Relaxed structures from a DFT study of these cases:
- a layer of atomic N on the Mo/Si-terminated tetragonal MoSi2(110) surface; 9.3 N atoms/nm²
- subsurface interstitial N under the Mo/Si-terminated tetragonal MoSi2(110) surface
- inward diffusion of N at the Mo/Si-terminated tetragonal MoSi2(110) surface
- outward diffusion of N at the Mo/Si-terminated tetragonal MoSi2(110) surface
- the transition state for diffusion of N into the Mo/Si-terminated tetragonal MoSi2(110) surface

They can include metastable forms, forms that only their symmetry keeps from distorting, and reference structures, such as a clean host or a free molecule. Many lattices were held, and may come from another functional. Learned potentials proposed many of the starting structures, and made any amorphous part.

A slab (18 Mo, 5 N and 36 Si atoms), relaxed in rev-vdW-DF2 with the first 18 atoms held:
59
Lattice="7.8727 0 0 -3.9298 6.8142 0 0 0 24.9" pbc="T T F"
Si -0.647 1.121 5.5
Mo 1.969 1.136 5.5
Si 4.585 1.15 5.5
Mo -1.965 3.407 5.5
Si 0.651 3.421 5.5
Si 3.292 3.393 5.5
Si -3.283 5.693 5.5
Si -0.642 5.664 5.5
Mo 1.974 5.678 5.5
Mo 0 0 7.773
Si 2.616 0.014 7.773
Si -1.318 2.286 7.773
Si 1.322 2.257 7.773
Mo 3.938 2.271 7.773
Si -2.612 4.529 7.773
Mo 0.004 4.543 7.773
Si 2.62 4.557 7.773
Si 1.327 6.8 7.773
Si -0.648 1.126 10.046
Mo 1.97 1.136 10.035
Si 4.587 1.146 10.047
Mo -1.964 3.407 10.031
Si -0.644 5.667 10.049
Mo 1.972 5.678 10.036
Si 4.59 5.689 10.047
Si 0.653 3.42 10.055
Si 3.29 3.393 10.057
Si 2.626 0.015 12.316
Mo 7.871 -0.001 12.3
Si 1.321 2.258 12.338
Mo 3.949 2.272 12.307
Si 6.555 2.279 12.314
Si -2.61 4.529 12.308
Mo -0.005 4.542 12.311
Si 2.614 4.551 12.33
Si 1.315 6.812 12.321
Mo 1.939 1.168 14.54
Mo 1.986 5.642 14.543
Si -3.271 5.714 14.537
Si 7.16 1.095 14.598
Mo -1.957 3.402 14.58
Si 0.658 3.386 14.591
Si 3.288 3.393 14.565
Si -0.61 5.72 14.629
Si 4.569 1.127 14.739
Si -2.27 4.759 16.642
Si -1.07 2.371 16.817
Mo 3.91 2.44 16.837
Mo 0.077 4.544 16.798
Si 2.723 4.692 16.752
Mo 3.946 6.807 16.796
Si 1.357 1.971 16.93
Si 3.07 0.067 17.387
N 1.97 3.406 17.616
N 4.252 4.589 17.646
Si 5.591 0.29 17.668
N 1.517 0.538 18.016
N 5.549 1.99 18.005
N 0.442 6.026 18.218

A slab (18 Mo, 5 N and 36 Si atoms), relaxed in rev-vdW-DF2 with the first 18 atoms held:
59
Lattice="7.8727 0 0 -3.9298 6.8142 0 0 0 24.9" pbc="T T F"
Si -0.647 1.121 5.5
Mo 1.969 1.136 5.5
Si 4.585 1.15 5.5
Mo -1.965 3.407 5.5
Si 0.651 3.421 5.5
Si 3.292 3.393 5.5
Si -3.283 5.693 5.5
Si -0.642 5.664 5.5
Mo 1.974 5.678 5.5
Mo 0 0 7.773
Si 2.616 0.014 7.773
Si -1.318 2.286 7.773
Si 1.322 2.257 7.773
Mo 3.938 2.271 7.773
Si -2.612 4.529 7.773
Mo 0.004 4.543 7.773
Si 2.62 4.557 7.773
Si 1.327 6.8 7.773
Si -0.65 1.128 10.046
Mo 1.968 1.136 10.033
Si 4.587 1.148 10.05
Mo -1.965 3.407 10.037
Si 0.655 3.417 10.044
Si -0.644 5.667 10.047
Mo 1.975 5.679 10.036
Si 3.291 3.395 10.052
Si -3.283 5.691 10.055
Mo 0 0.007 12.308
Si 2.617 0.017 12.313
Si 1.317 2.256 12.32
Mo 3.931 2.264 12.308
Si 6.557 2.277 12.341
Mo 0.018 4.54 12.302
Si 2.628 4.55 12.33
Si 5.26 4.52 12.324
Si 1.334 6.81 12.316
Mo -1.978 3.436 14.539
Si -0.614 5.649 14.519
Si -3.256 5.697 14.524
Mo 1.967 1.127 14.58
Si 4.61 1.15 14.646
Si 0.64 3.401 14.597
Si 3.307 3.372 14.614
Mo 2.013 5.671 14.58
Si 7.187 1.174 14.692
Si 2.72 4.558 16.747
Si -1.206 6.573 16.724
Mo 3.751 2.101 16.848
Mo 0.049 4.518 16.769
Mo -3.891 6.779 16.824
Si 1.332 6.666 16.908
Si 1.295 1.899 17.049
Si 5.505 4.092 17.078
N 1.827 3.395 17.631
N 4.129 4.953 17.7
Si 6.705 1.793 17.825
N 2.158 0.711 18.048
N 5.108 1.202 18.058
N -1.087 3.464 18.128

A slab (18 Mo, 5 N and 36 Si atoms), relaxed in rev-vdW-DF2 with the first 18 atoms held:
59
Lattice="7.8727 0 0 -3.9298 6.8142 0 0 0 24.9" pbc="T T F"
Si -0.647 1.121 5.5
Mo 1.969 1.136 5.5
Si 4.585 1.15 5.5
Mo -1.965 3.407 5.5
Si 0.651 3.421 5.5
Si 3.292 3.393 5.5
Si -3.283 5.693 5.5
Si -0.642 5.664 5.5
Mo 1.974 5.678 5.5
Mo 0 0 7.773
Si 2.616 0.014 7.773
Si -1.318 2.286 7.773
Si 1.322 2.257 7.773
Mo 3.938 2.271 7.773
Si -2.612 4.529 7.773
Mo 0.004 4.543 7.773
Si 2.62 4.557 7.773
Si 1.327 6.8 7.773
Mo 1.97 1.134 10.035
Si 4.587 1.146 10.043
Mo -1.964 3.408 10.032
Si -3.279 5.691 10.047
Mo 1.972 5.68 10.03
Si -0.647 1.126 10.052
Si 0.651 3.42 10.059
Si 3.288 3.394 10.051
Si -0.647 5.672 10.051
Si 1.323 2.248 12.337
Si -1.314 2.284 12.322
Mo 3.939 2.274 12.297
Si -2.608 4.539 12.311
Mo 0.006 4.547 12.311
Si 2.619 4.56 12.308
Si 1.315 6.806 12.309
Mo 3.939 6.81 12.299
Si 2.619 0.004 12.362
Si 3.303 3.384 14.522
Mo 5.906 3.385 14.538
Mo 1.968 5.704 14.548
Si 4.545 1.115 14.635
Si 7.216 1.135 14.562
Mo 1.963 1.164 14.584
Si 0.681 3.405 14.555
Si -3.224 5.701 14.615
Si -0.668 5.666 14.757
Si 2.941 4.659 16.576
Si 6.37 2.145 16.699
Mo 3.959 2.355 16.81
Mo 0.087 4.276 16.791
Mo 3.913 6.795 16.76
Si 1.444 6.797 16.917
Si -2.486 4.462 17.029
Si 1.514 1.982 17.268
N 2.089 3.581 17.532
N -0.133 2.256 17.716
Si -1.079 6.396 18.014
N 2.861 1.258 18.114
N 0.53 5.861 18.074
N -2.682 5.816 18.157

A slab (18 Mo, 5 N and 36 Si atoms), relaxed in rev-vdW-DF2 with the first 18 atoms held:
59
Lattice="7.8727 0 0 -3.9298 6.8142 0 0 0 24.9" pbc="T T F"
Si -0.647 1.121 5.5
Mo 1.969 1.136 5.5
Si 4.585 1.15 5.5
Mo -1.965 3.407 5.5
Si 0.651 3.421 5.5
Si 3.292 3.393 5.5
Si -3.283 5.693 5.5
Si -0.642 5.664 5.5
Mo 1.974 5.678 5.5
Mo 0 0 7.773
Si 2.616 0.014 7.773
Si -1.318 2.286 7.773
Si 1.322 2.257 7.773
Mo 3.938 2.271 7.773
Si -2.612 4.529 7.773
Mo 0.004 4.543 7.773
Si 2.62 4.557 7.773
Si 1.327 6.8 7.773
Mo 1.97 1.134 10.035
Si 4.586 1.146 10.043
Mo -1.964 3.408 10.032
Si -3.279 5.691 10.047
Mo 1.972 5.679 10.03
Si -0.646 1.126 10.052
Si 0.651 3.42 10.059
Si 3.288 3.394 10.051
Si -0.647 5.672 10.051
Si 1.323 2.248 12.337
Si -1.314 2.284 12.322
Mo 3.94 2.274 12.298
Si -2.608 4.538 12.311
Mo 0.006 4.547 12.311
Si 2.619 4.56 12.308
Si 1.315 6.806 12.309
Mo 3.939 6.81 12.299
Si 2.619 0.004 12.363
Si 3.304 3.383 14.523
Mo 5.906 3.384 14.539
Mo 1.968 5.704 14.548
Si 4.545 1.115 14.636
Si 7.217 1.135 14.562
Mo 1.964 1.163 14.584
Si 0.681 3.405 14.554
Si -3.224 5.701 14.615
Si -0.668 5.666 14.756
Si 2.941 4.661 16.577
Si 6.369 2.147 16.7
Mo 3.959 2.356 16.812
Mo 0.087 4.274 16.789
Mo 3.914 6.797 16.76
Si 1.444 6.798 16.915
Si -2.485 4.463 17.027
Si 1.516 1.981 17.274
N 2.088 3.582 17.532
N -0.133 2.254 17.716
Si -1.078 6.4 18.019
N 2.862 1.261 18.122
N 0.53 5.861 18.07
N -2.679 5.817 18.156

A slab (18 Mo, 5 N and 36 Si atoms), relaxed in rev-vdW-DF2 with the first 18 atoms held:
59
Lattice="7.8727 0 0 -3.9298 6.8142 0 0 0 24.9" pbc="T T F"
Si -0.647 1.121 5.5
Mo 1.969 1.136 5.5
Si 4.585 1.15 5.5
Mo -1.965 3.407 5.5
Si 0.651 3.421 5.5
Si 3.292 3.393 5.5
Si -3.283 5.693 5.5
Si -0.642 5.664 5.5
Mo 1.974 5.678 5.5
Mo 0 0 7.773
Si 2.616 0.014 7.773
Si -1.318 2.286 7.773
Si 1.322 2.257 7.773
Mo 3.938 2.271 7.773
Si -2.612 4.529 7.773
Mo 0.004 4.543 7.773
Si 2.62 4.557 7.773
Si 1.327 6.8 7.773
Mo 1.971 1.136 10.034
Si 4.588 1.144 10.047
Mo 5.906 3.406 10.032
Mo 1.972 5.678 10.032
Si -0.649 1.127 10.051
Si 0.651 3.418 10.058
Si 3.289 3.395 10.052
Si -3.28 5.689 10.051
Si -0.647 5.669 10.051
Mo 0 0 12.293
Si 2.622 0 12.345
Si -1.311 2.28 12.337
Si 1.322 2.254 12.329
Mo 3.95 2.267 12.303
Si -2.606 4.528 12.318
Mo -0.009 4.542 12.306
Si 2.612 4.559 12.316
Si 1.313 6.807 12.316
Mo 1.939 1.151 14.543
Si 3.288 3.399 14.528
Mo 1.989 5.675 14.505
Si 7.194 1.09 14.615
Mo -1.925 3.412 14.612
Si 0.692 3.419 14.565
Si -3.253 5.684 14.566
Si 4.552 1.121 14.652
Si -0.641 5.706 14.735
Si 2.576 4.484 16.675
Si 6.492 2.075 16.762
Mo 3.865 2.299 16.791
Mo 0.089 4.443 16.839
Si 5.045 4.416 16.763
Mo 3.887 6.65 16.75
Si 1.49 1.942 16.95
N 0.031 2.589 17.636
N 5.343 1.591 17.982
N -2.491 5.616 17.953
Si 1.784 6.725 17.96
N 2.592 1.402 18.218
Si -1.14 6.569 18.182
N 0.374 5.815 18.341

A slab (18 Mo, 5 N and 36 Si atoms), relaxed in rev-vdW-DF2 with the first 18 atoms held:
59
Lattice="7.8727 0 0 -3.9298 6.8142 0 0 0 24.9" pbc="T T F"
Si -0.647 1.121 5.5
Mo 1.969 1.136 5.5
Si 4.585 1.15 5.5
Mo -1.965 3.407 5.5
Si 0.651 3.421 5.5
Si 3.292 3.393 5.5
Si -3.283 5.693 5.5
Si -0.642 5.664 5.5
Mo 1.974 5.678 5.5
Mo 0 0 7.773
Si 2.616 0.014 7.773
Si -1.318 2.286 7.773
Si 1.322 2.257 7.773
Mo 3.938 2.271 7.773
Si -2.612 4.529 7.773
Mo 0.004 4.543 7.773
Si 2.62 4.557 7.773
Si 1.327 6.8 7.773
Mo 1.967 1.134 10.034
Si 4.588 1.144 10.05
Mo -1.963 3.408 10.031
Si -3.28 5.688 10.048
Mo 1.975 5.679 10.029
Si -0.647 1.126 10.052
Si 0.653 3.42 10.061
Si 3.288 3.395 10.052
Si -0.644 5.671 10.054
Si -1.312 2.29 12.319
Si 1.322 2.259 12.336
Mo 3.941 2.271 12.29
Si -2.608 4.545 12.318
Mo 0.015 4.552 12.305
Si 2.624 4.553 12.322
Si -1.31 6.812 12.343
Si 1.325 6.795 12.321
Mo 3.937 6.802 12.301
Si -0.655 1.144 14.538
Mo 1.962 1.181 14.531
Mo 5.909 3.386 14.509
Si 4.536 1.104 14.556
Si 0.661 3.421 14.6
Si 3.353 3.429 14.583
Mo 1.987 5.672 14.593
Si -3.236 5.712 14.66
Si -0.693 5.656 14.773
Mo 3.956 2.263 16.721
Si 6.344 2.318 16.718
Mo -0.053 0.11 16.766
Si 5.388 0.13 16.759
Si 2.497 4.349 16.76
Si 1.541 2.059 16.942
Mo 0.04 4.436 16.879
N -0.053 2.254 17.594
Si 4.81 4.218 17.862
N 3.475 5.345 17.873
N 0.691 6.042 18.017
N 2.512 1.233 18.15
N -1.597 4.955 18.252
Si -0.914 6.49 18.309

A slab (18 Mo, 5 N and 36 Si atoms), relaxed in rev-vdW-DF2 with the first 18 atoms held:
59
Lattice="7.8727 0 0 -3.9298 6.8142 0 0 0 24.9" pbc="T T F"
Si -0.647 1.121 5.5
Mo 1.969 1.136 5.5
Si 4.585 1.15 5.5
Mo -1.965 3.407 5.5
Si 0.651 3.421 5.5
Si 3.292 3.393 5.5
Si -3.283 5.693 5.5
Si -0.642 5.664 5.5
Mo 1.974 5.678 5.5
Mo 0 0 7.773
Si 2.616 0.014 7.773
Si -1.318 2.286 7.773
Si 1.322 2.257 7.773
Mo 3.938 2.271 7.773
Si -2.612 4.529 7.773
Mo 0.004 4.543 7.773
Si 2.62 4.557 7.773
Si 1.327 6.8 7.773
Mo 1.974 1.137 10.036
Si 4.589 1.144 10.044
Si 3.29 3.395 10.047
Mo 5.904 3.406 10.033
Si -0.647 5.669 10.046
Mo 1.973 5.679 10.029
Si -0.646 1.124 10.052
Si 0.649 3.421 10.063
Si -3.279 5.69 10.05
Si 1.323 2.25 12.327
Si -1.311 2.283 12.326
Mo 3.956 2.267 12.309
Si -2.604 4.54 12.322
Mo -0.007 4.538 12.302
Si 2.618 4.559 12.312
Si 1.314 6.798 12.308
Mo 3.943 6.811 12.298
Si -1.307 6.811 12.353
Si 0.687 3.424 14.526
Si 3.307 3.392 14.521
Mo 1.991 5.649 14.5
Si 4.568 1.115 14.597
Si 7.205 1.091 14.59
Mo 1.937 1.163 14.552
Mo -1.913 3.442 14.617
Si -3.26 5.705 14.624
Si -0.635 5.74 14.832
Si 6.481 2.202 16.699
Si 2.557 4.443 16.652
Mo 3.917 2.246 16.756
Si 5.046 4.429 16.822
Mo 3.68 6.668 16.847
Mo 0.143 4.488 16.893
Si 1.469 1.928 16.969
N 5.565 0.949 17.454
N -0.008 2.599 17.652
N -2.696 5.72 17.973
Si -1.178 6.462 18.022
N 2.673 1.328 18.122
Si 1.783 6.358 18.457
N 0.214 5.657 18.583

A slab (18 Mo, 5 N and 36 Si atoms), relaxed in rev-vdW-DF2 with the first 18 atoms held:
59
Lattice="7.8727 0 0 -3.9298 6.8142 0 0 0 24.9" pbc="T T F"
Si -0.647 1.121 5.5
Mo 1.969 1.136 5.5
Si 4.585 1.15 5.5
Mo -1.965 3.407 5.5
Si 0.651 3.421 5.5
Si 3.292 3.393 5.5
Si -3.283 5.693 5.5
Si -0.642 5.664 5.5
Mo 1.974 5.678 5.5
Mo 0 0 7.773
Si 2.616 0.014 7.773
Si -1.318 2.286 7.773
Si 1.322 2.257 7.773
Mo 3.938 2.271 7.773
Si -2.612 4.529 7.773
Mo 0.004 4.543 7.773
Si 2.62 4.557 7.773
Si 1.327 6.8 7.773
Mo 1.969 1.136 10.05
Mo -1.963 3.404 10.041
Si 0.667 3.395 10.021
Si -0.657 5.686 10.03
Mo 1.975 5.675 10.041
Si -0.647 1.122 10.057
Si 4.587 1.149 10.051
Si 3.291 3.395 10.053
Si -3.282 5.69 10.054
Mo -0.007 4.562 12.189
Si 5.245 0.012 12.311
Si -1.303 2.265 12.329
Mo 3.965 2.288 12.34
Si 2.63 4.536 12.323
Si -2.624 4.554 12.321
Mo 3.916 6.798 12.345
Si 2.616 0.004 12.358
Si 1.311 2.273 12.367
N -0.048 4.698 14.207
Si 4.581 1.132 14.609
Si 7.209 1.113 14.62
Mo 1.955 1.159 14.617
Mo -1.904 3.425 14.626
Si 3.316 3.403 14.598
Si -3.27 5.678 14.643
Mo 1.963 5.661 14.594
Si 0.753 3.316 15.036
Si -0.744 5.892 15.353
Si 6.362 2.069 16.827
Mo 3.969 2.269 16.77
Mo 3.806 6.673 16.796
Si 2.629 4.453 16.875
Si 5.131 4.413 16.976
Si 1.36 6.737 17.112
Si 1.469 2.034 17.171
Mo 0.025 4.278 17.242
N -0.133 2.249 17.874
N -2.544 5.776 18.063
N 2.659 1.522 18.338
Si -1.149 6.678 18.326
N 0.392 5.936 18.384

A slab (18 Mo, 5 N and 36 Si atoms), relaxed in rev-vdW-DF2 with the first 18 atoms held:
59
Lattice="7.8727 0 0 -3.9298 6.8142 0 0 0 24.9" pbc="T T F"
Si -0.647 1.121 5.5
Mo 1.969 1.136 5.5
Si 4.585 1.15 5.5
Mo -1.965 3.407 5.5
Si 0.651 3.421 5.5
Si 3.292 3.393 5.5
Si -3.283 5.693 5.5
Si -0.642 5.664 5.5
Mo 1.974 5.678 5.5
Mo 0 0 7.773
Si 2.616 0.014 7.773
Si -1.318 2.286 7.773
Si 1.322 2.257 7.773
Mo 3.938 2.271 7.773
Si -2.612 4.529 7.773
Mo 0.004 4.543 7.773
Si 2.62 4.557 7.773
Si 1.327 6.8 7.773
Si 7.226 1.103 10.015
Si 4.592 1.154 10.042
Si 0.649 3.422 10.042
Si -3.28 5.693 10.046
Si -0.652 5.668 10.048
Mo 1.97 5.669 10.031
Mo 1.979 1.145 10.061
Si 3.298 3.401 10.062
Mo 5.904 3.41 10.055
Si -1.234 2.263 12.2
Mo 7.859 0.01 12.296
Si 1.337 2.292 12.347
Mo 3.944 2.302 12.333
Mo -0.035 4.539 12.32
Si -2.622 4.602 12.337
Si 2.62 4.567 12.344
Si 1.291 6.715 12.265
Si 2.607 0.034 12.352
N 5.697 2.043 13.752
Si 7.21 1.097 14.586
Mo 1.95 1.253 14.553
Si 0.652 3.459 14.611
Si 3.244 3.501 14.625
Mo 1.899 5.7 14.59
Si -0.668 5.787 14.641
Si -3.32 5.801 14.7
Si 4.48 1.053 14.763
Mo -1.969 3.74 14.784
Mo 7.671 0.051 16.792
Si 6.275 2.25 16.85
Mo 3.921 2.412 16.768
Si 2.579 4.62 16.838
Mo -0.04 4.379 16.851
Si 5.247 0.043 17.036
Si 1.443 2.163 16.982
Si 5.103 4.549 17.106
N -0.112 2.461 17.711
N -2.741 5.963 18.139
N 0.165 6.026 18.063
Si 2.615 0.01 18.234
N 2.589 1.671 18.241

A slab (18 Mo, 5 N and 36 Si atoms), relaxed in rev-vdW-DF2 with the first 18 atoms held:
59
Lattice="7.8727 0 0 -3.9298 6.8142 0 0 0 24.9" pbc="T T F"
Si -0.647 1.121 5.5
Mo 1.969 1.136 5.5
Si 4.585 1.15 5.5
Mo -1.965 3.407 5.5
Si 0.651 3.421 5.5
Si 3.292 3.393 5.5
Si -3.283 5.693 5.5
Si -0.642 5.664 5.5
Mo 1.974 5.678 5.5
Mo 0 0 7.773
Si 2.616 0.014 7.773
Si -1.318 2.286 7.773
Si 1.322 2.257 7.773
Mo 3.938 2.271 7.773
Si -2.612 4.529 7.773
Mo 0.004 4.543 7.773
Si 2.62 4.557 7.773
Si 1.327 6.8 7.773
Mo 1.97 1.142 10.018
Si 0.656 3.403 10.027
Si 3.297 3.397 10.048
Si -3.278 5.707 10.031
Mo 1.974 5.677 10.045
Si 4.594 1.148 10.051
Si 7.226 1.117 10.053
Mo -1.963 3.415 10.061
Si -0.648 5.666 10.055
Si 2.628 0.102 12.278
Si 1.318 2.247 12.344
Si 6.559 2.22 12.316
Mo 3.973 2.299 12.324
Mo 0.105 4.486 12.259
Si 2.615 4.544 12.344
Si 5.172 4.573 12.274
Mo 3.935 6.793 12.324
Si 1.297 6.782 12.356
N -1.443 4.881 13.532
Mo 1.94 1.147 14.575
Si 4.53 1.091 14.647
Si 7.186 1.089 14.639
Si 0.736 3.363 14.636
Si 3.31 3.399 14.587
Mo 1.891 5.646 14.616
Mo 5.917 3.263 14.659
Si 4.475 5.724 14.73
Si -0.731 5.789 14.927
Mo 3.959 2.307 16.794
Mo 0.021 4.299 16.835
Si 2.647 4.49 16.806
Mo 3.806 6.708 16.844
Si 6.347 2.103 16.858
Si 1.463 2.053 16.983
Si 5.223 4.432 16.993
Si 1.395 6.734 17.056
N -0.07 2.382 17.753
N -2.642 5.794 18.113
N 0.298 5.897 18.143
N 2.659 1.509 18.195
Si -1.21 6.655 18.218

A slab (18 Mo, 5 N and 36 Si atoms), relaxed in rev-vdW-DF2 with the first 18 atoms held:
59
Lattice="7.8727 0 0 -3.9298 6.8142 0 0 0 24.9" pbc="T T F"
Si -0.647 1.121 5.5
Mo 1.969 1.136 5.5
Si 4.585 1.15 5.5
Mo -1.965 3.407 5.5
Si 0.651 3.421 5.5
Si 3.292 3.393 5.5
Si -3.283 5.693 5.5
Si -0.642 5.664 5.5
Mo 1.974 5.678 5.5
Mo 0 0 7.773
Si 2.616 0.014 7.773
Si -1.318 2.286 7.773
Si 1.322 2.257 7.773
Mo 3.938 2.271 7.773
Si -2.612 4.529 7.773
Mo 0.004 4.543 7.773
Si 2.62 4.557 7.773
Si 1.327 6.8 7.773
Si 4.586 1.143 10.037
Mo -1.955 3.408 10.031
Si 3.28 3.414 10.029
Si -3.279 5.694 10.048
Si -0.628 5.661 10.033
Mo 1.977 5.674 10.016
Si -0.645 1.126 10.063
Mo 1.97 1.132 10.063
Si 0.644 3.418 10.07
Mo 3.969 2.382 12.202
Si 6.537 2.275 12.347
Si 2.597 4.534 12.332
Mo -0.034 4.554 12.334
Si -1.348 6.712 12.272
Mo -3.918 6.813 12.339
Si 1.389 6.762 12.263
Si 1.28 2.278 12.372
Si 5.232 4.531 12.351
N 3.286 0.945 13.51
Si 7.083 1.093 14.62
Mo 5.798 3.33 14.611
Si 0.584 3.369 14.615
Si 3.192 3.386 14.592
Mo 1.866 5.65 14.609
Si 4.52 5.633 14.643
Si 4.52 1.008 14.775
Mo 1.712 1.105 14.799
Si -0.802 5.545 14.881
Si 6.256 2.104 16.839
Mo 3.837 2.272 16.811
Si 2.537 4.462 16.788
Mo 3.786 6.664 16.803
Mo -0.046 4.321 16.898
Si 5.056 4.404 16.92
Si 1.363 6.724 17.015
Si 1.309 2.11 17.081
N -0.243 2.429 17.829
N -2.673 5.742 18.065
N 0.235 5.967 18.104
Si -1.292 6.692 18.126
N 2.535 1.544 18.254

A slab (18 Mo, 5 N and 36 Si atoms), relaxed in rev-vdW-DF2 with the first 18 atoms held:
59
Lattice="7.8727 0 0 -3.9298 6.8142 0 0 0 24.9" pbc="T T F"
Si -0.647 1.121 5.5
Mo 1.969 1.136 5.5
Si 4.585 1.15 5.5
Mo -1.965 3.407 5.5
Si 0.651 3.421 5.5
Si 3.292 3.393 5.5
Si -3.283 5.693 5.5
Si -0.642 5.664 5.5
Mo 1.974 5.678 5.5
Mo 0 0 7.773
Si 2.616 0.014 7.773
Si -1.318 2.286 7.773
Si 1.322 2.257 7.773
Mo 3.938 2.271 7.773
Si -2.612 4.529 7.773
Mo 0.004 4.543 7.773
Si 2.62 4.557 7.773
Si 1.327 6.8 7.773
Si -0.647 1.124 10.044
Mo 1.968 1.137 10.038
Si 4.586 1.147 10.048
Mo -1.963 3.407 10.038
Si 3.289 3.394 10.045
Si -3.281 5.69 10.045
Si -0.644 5.666 10.048
Mo 1.973 5.677 10.039
Si 0.652 3.419 10.052
Si 2.621 0.005 12.325
Si -1.313 2.281 12.318
Si 1.316 2.269 12.336
Mo 3.943 2.268 12.31
Si -2.608 4.527 12.308
Mo 0.001 4.544 12.324
Si 2.62 4.55 12.313
Si 1.323 6.8 12.313
Mo 3.943 6.811 12.305
Mo 1.967 1.158 14.531
Si 4.605 5.648 14.541
Si 4.605 1.129 14.581
Si -0.625 1.163 14.595
Si 3.265 3.39 14.599
Mo 5.888 3.391 14.594
Si -0.678 5.694 14.63
Mo 1.996 5.69 14.582
Si 0.645 3.452 14.652
N 1.805 1.276 16.67
Mo -3.806 6.715 16.665
Si 5.601 0.012 16.809
Mo 3.935 2.182 16.769
Si 5.065 4.355 16.839
Si 2.636 4.529 16.83
Si 6.476 2.231 16.897
Mo -0.05 4.762 16.864
N 0.239 6.702 17.7
N -2.095 5.608 17.77
Si 1.455 2.602 17.86
N -0.212 2.958 17.934
Si 2.562 0.333 18.068
N 2.53 1.815 18.978

A slab (18 Mo, 5 N and 36 Si atoms), relaxed in rev-vdW-DF2 with the first 18 atoms held:
59
Lattice="7.8727 0 0 -3.9298 6.8142 0 0 0 24.9" pbc="T T F"
Si -0.647 1.121 5.5
Mo 1.969 1.136 5.5
Si 4.585 1.15 5.5
Mo -1.965 3.407 5.5
Si 0.651 3.421 5.5
Si 3.292 3.393 5.5
Si -3.283 5.693 5.5
Si -0.642 5.664 5.5
Mo 1.974 5.678 5.5
Mo 0 0 7.773
Si 2.616 0.014 7.773
Si -1.318 2.286 7.773
Si 1.322 2.257 7.773
Mo 3.938 2.271 7.773
Si -2.612 4.529 7.773
Mo 0.004 4.543 7.773
Si 2.62 4.557 7.773
Si 1.327 6.8 7.773
Si -0.647 1.123 10.048
Mo 1.97 1.135 10.047
Si 4.589 1.145 10.037
Si 3.293 3.392 10.037
Mo 5.907 3.404 10.042
Si -0.648 5.668 10.043
Mo 1.976 5.68 10.039
Si 0.648 3.419 10.055
Si -3.279 5.692 10.05
Si 2.621 0.009 12.346
Si 1.319 2.244 12.326
Mo 3.945 2.267 12.303
Si 6.558 2.275 12.329
Si -2.606 4.533 12.326
Mo -0.013 4.551 12.307
Si 2.612 4.562 12.273
Mo -3.928 6.81 12.328
Si 1.314 6.804 12.313
Si 0.665 3.425 14.507
Si 3.342 3.443 14.469
Mo 1.95 5.674 14.539
Si 4.552 1.116 14.601
Mo 1.94 1.214 14.611
Mo -1.947 3.391 14.625
Si -3.256 5.714 14.605
Si -0.653 1.132 14.68
Si -0.671 5.673 14.743
N 1.614 2.755 16.441
Mo 3.732 2.21 16.689
Si 2.563 4.477 16.722
Si 5.327 0.024 16.828
Si 4.991 4.31 16.825
Mo 0.081 4.354 16.842
Mo 3.859 6.599 16.784
Si 6.301 2.128 17.004
Si 0.964 1.803 17.779
N -2.443 5.607 17.877
N 0.347 6.019 17.943
Si -1.201 6.737 17.999
N -0.424 2.862 18.12
N 2.529 1.509 18.525

A slab (18 Mo, 5 N and 36 Si atoms), relaxed in rev-vdW-DF2 with the first 18 atoms held:
59
Lattice="7.8727 0 0 -3.9298 6.8142 0 0 0 24.9" pbc="T T F"
Si -0.647 1.121 5.5
Mo 1.969 1.136 5.5
Si 4.585 1.15 5.5
Mo -1.965 3.407 5.5
Si 0.651 3.421 5.5
Si 3.292 3.393 5.5
Si -3.283 5.693 5.5
Si -0.642 5.664 5.5
Mo 1.974 5.678 5.5
Mo 0 0 7.773
Si 2.616 0.014 7.773
Si -1.318 2.286 7.773
Si 1.322 2.257 7.773
Mo 3.938 2.271 7.773
Si -2.612 4.529 7.773
Mo 0.004 4.543 7.773
Si 2.62 4.557 7.773
Si 1.327 6.8 7.773
Si -0.645 1.125 10.042
Mo 1.966 1.149 10.042
Si 4.589 1.142 10.042
Mo -1.96 3.405 10.043
Si 0.647 3.423 10.039
Si 3.285 3.396 10.035
Si -3.282 5.705 10.023
Si -0.643 5.665 10.055
Mo 1.971 5.671 10.062
Si 5.198 4.497 12.233
Mo 0.023 0.009 12.315
Mo 3.95 2.249 12.304
Si -1.295 2.29 12.322
Si 1.337 2.277 12.324
Si -1.327 6.807 12.316
Si 1.335 6.79 12.339
Mo -0.024 4.584 12.408
Si 2.609 4.56 12.352
N -1.178 5.597 14.079
Mo 2.013 1.164 14.544
Si 4.744 1.237 14.526
Si -0.563 1.135 14.615
Si 3.377 3.394 14.594
Mo -1.808 3.527 14.587
Si -3.205 5.684 14.596
Mo 2.077 5.694 14.604
Si 0.801 3.447 14.687
Si -0.282 6.162 15.482
Mo 4.127 2.241 16.713
Si 6.501 2.108 16.762
Si 2.804 4.466 16.823
Mo -3.873 6.716 16.757
Si 1.627 2.035 17.019
Mo 0.254 4.315 17.026
Si 5.285 4.403 16.975
Si 1.619 6.733 17.302
N 0.045 2.362 17.732
N -2.431 5.771 18.052
N 2.778 1.498 18.227
Si -0.996 6.648 18.199
N 0.531 5.887 18.407
